DFT results

formula, symmetry, theory, remark, elastic tensor component C44 [GPa]
CdMnTe2 (cadmium manganese telluride), P312, SevenNet-l3i5 (machine-learned potential), not the ground state, 7.34